Calculated properties

Task: estimate the DFT-r2SCAN result for La2PdAu3Ge4 (P-4m2).
Answer: worst-axis resistivity scaling figure of merit ρ0 × λ 28.9 ×10⁻¹⁶ Ω m²